First-principles data

ordered PBr$_{0.5}$Cl$_{3.5}$ [#8] was studied in r2SCAN+D4, where its density equals 2.22 g/cm³ and its energy above competing phases equals 31 meV/atom.
ordered BSe$_{0.5}$S$_{0.5}$ [#166] was studied in r2SCAN+rVV10, where its density equals 3.67 g/cm³, its energy above competing phases equals 39 meV/atom and its cohesive energy equals 4.90 eV/atom.
SrCrSi$_{4}$O$_{10}$ [#130] was studied in r2SCAN+U, where its density equals 3.14 g/cm³ and its energy above competing phases equals 3 meV/atom.
LaCo$_{4}$Ni [#65] was studied in r2SCAN, where its density equals 8.17 g/cm³, its energy above competing phases equals 56 meV/atom, its cohesive energy equals 4.61 eV/atom and its states at Fermi level equals 0.73 per eV per atom.
Within r2SCAN, CuMn$_{4}$S$_{8}$ [#148] is found to have a density of 3.72 g/cm³, a cohesive energy of 3.67 eV/atom and a states at Fermi level of 0.169 per eV per atom.
Rb$_{2}$O$_{2}$ [#71] was studied in r2SCAN, where its density equals 3.81 g/cm³, its energy above competing phases equals -96 meV/atom and its cohesive energy equals 2.92 eV/atom. Measurements on it find a density of 3.65 g/cm³ (273 K).
NaSbF6 [R-3] was studied in r2SCAN, where its density equals 3.54 g/cm³, its energy above competing phases equals -193 meV/atom and its cohesive energy equals 3.84 eV/atom.
Mn5P2Se2 [P-3m1] was studied in r2SCAN+rVV10, where its density equals 5.20 g/cm³, its energy above competing phases equals 38 meV/atom and its cohesive energy equals 4.01 eV/atom.
Within r2SCAN, La3TaBi2As3 [P63/mcm] is found to have a density of 8.45 g/cm³, an energy above competing phases of 93 meV/atom, a cohesive energy of 4.82 eV/atom and a states at Fermi level of 0.16 per eV per atom.
Within r2SCAN, La$_{2}$CuGaO$_{6}$ [#87] is found to have a density of 7.21 g/cm³ and a cohesive energy of 5.74 eV/atom.
Tl$_{2}$Cd$_{2}$Pt$_{3}$S$_{6}$ [#166] was studied in r2SCAN+rVV10, where its density equals 8.12 g/cm³, its energy above competing phases equals 9 meV/atom and its cohesive energy equals 3.98 eV/atom.
BaNi$_{2}$F$_{6}$ [#62] was studied in r2SCAN+U, where its density equals 4.89 g/cm³ and its energy above competing phases equals 32 meV/atom.